Calculated properties

Crystal  Space group  Method  Remark  Surface formation energy [J/m^2]
triclinic Ba8 O47 Pt8 S1 Te8(01-1) slab  #1  r²SCAN  may be polar  0.97
orthorhombic As1 Te1 Ti1(011) slab  #71  r2SCAN+rVV10  -  0.59